amorphous InGaZnO4 with 6.9 OH/nm², reaction O-H* + O-W(NtBu)2(NMe2)* → (O)2W(NtBu)2* + HNMe2 (later ligand exchange; following O-H* + W(NtBu)2(NMe2)2 → O-W(NtBu)2(NMe2)* + HNMe2; the grafted W is bonded to one O and one OH of the surface), 1.16 nm² surface cell by HSE06-D3(BJ)//r2SCAN+rVV10 (remark: r2SCAN+rVV10 missed its lab check on barriers; one patch of a glass that a learned potential made) => activation energy 1.12 eV, reverse barrier height with respect to the products in their adsorbed state 0.41 eV
clean Si(001)-(2×1) under +3.0% biaxial strain, reaction P (second layer) + Si (top layer) → P (top layer) + Si (second layer) (direct exchange between the top two layers; the two bonded atoms swap places directly, with no adatom or vacancy to help), 2.51 nm² surface cell by rev-vdW-DF2//r2SCAN+rVV10 (remark: not checked against measurements; a bare dimer is flat rather than buckled in some state; on this stretched face a flat dimer may be lower) => activation energy 1.24 eV, ΔE‡_rev 1.70 eV